Simulation summary

r2SCAN+D3(BJ) predicts that OsHBr6 in C2/m (at 8 GPa) has a maximum first-shell Os–neighbour separation r_max of 2.465 Å and a volume strain εV of -22.25 %.